DFT results

HSE06 run on monoclinic hafnium oxide (P2_1/c, #14), pair made of the F interstitial and substitutional Zr on the Hf site (remark: Zr_Hf–F_i(+1) can rearrange into a lower defect; Zr_Hf–F_i can rearrange into a lower defect; F_i(+1) can rearrange into a lower defect; F_i can rearrange into a lower defect) finished: E_bind (energy released on pairing) for Zr_Hf^0 + F_i^+ -> (Zr_Hf–F_i)^+ = 0.03 eV